Simulation summary

monoclinic OsS<sub>2</sub>Cl<sub>12</sub> (space group C2/m), constrained to the OsS<sub>2</sub>Br<sub>12</sub> lattice by HSE06 => magnetic moment 0.1 μB/atom